First-principles data

[harmonic transition-state theory on rev-vdW-DF2] acac* + N2H4* → Hacac* + NH2NH* on Mo(321), Hacac: acetylacetone (enol), acac: acetylacetonate (remark: this method missed its lab check on barriers): log10 of the forward reaction rate per site in s⁻¹ at unit coverages and 200 °C = 1.3, log10 of the forward reaction rate per site in s⁻¹ at unit coverages and 300 °C = 3.2, log10 of the forward reaction rate per site in s⁻¹ at unit coverages and 400 °C = 4.6, log10 of the backward rate constant in site⁻¹ s⁻¹ at 300 °C and unit coverages = 4.5
[rev-vdW-DF2] reaction (Cp)* → cyclo[CCHCHCHCH]* + H* on Ni-terminated δ-Ni2Si(100) (axes b < a < c): d(C–H) at the transition state for the bond being cleaved = 1.82 angstrom, ν‡ (magnitude of the imaginary frequency, fixed slab) = 530 cm⁻¹, net Bader charge on the adsorbate in the activated complex = -0.39 e, ZPVE correction to the forward barrier height = -0.09 eV
[r²SCAN on HSE06 geometries] alpha-quartz SiO2 [P3221, trigonal], complex of a carbon dopant on a silicon site and the copper interstitial, charge 0, spin 1/2, about C2 symmetry, nucleus: Si with 4 O at 1.58 to 1.63 Å, 3.09 Å from the atom with the most spin, mean of 2 alike (remark: the isotropic part lacks core polarization): ²⁹Si isotropic hyperfine coupling constant = 1.67 MHz, ²⁹Si dipolar hyperfine coupling T (A∥ = a_iso + 2T) = -0.89 MHz
[HSE06] O interstitial in a TiN(001)/amorphous ZrO2/TiN(001) stack with 5.2 additional O per nm², 9.1 Å from the electrode's outer plane at interface 2, in the amorphous ZrO2, 8.6×10¹³ per cm² (remark: one site in one model; the defect moves or rebonds away from this site; includes a wider rearrangement of the stack; a lone defect's would differ; only one void was searched; not checked against measurements): formation energy with the electron reservoir at the electrode Fermi level and O2 molecules as the atomic reservoir = -2.03 eV